Crystal, Symmetry, Case, Functional, Remark, Result
AgPN2, I-42d, -, r²SCAN, doubtful: two programs disagree under PBEsol, heat of formation -0.2 eV/atom
AgScO2, No. 194, -, r²SCAN, -, largest normal-mode wavenumber at the simulation cell's Brillouin-zone center 672.1 cm-1
YAlO3 (yttrium orthoaluminate), No. 167, +1.2% biaxial strain in the (0001) plane, B3PW91, -, calculated electronic band gap 6.9 eV
BaRuRhP2, No. 119, -, r²SCAN, -, resistivity ρ at 300 K 27 μΩ cm